Cs2NpI6 (Fm-3m); HSE06 hybrid DFT; computed electronic band gap: 2.26 eV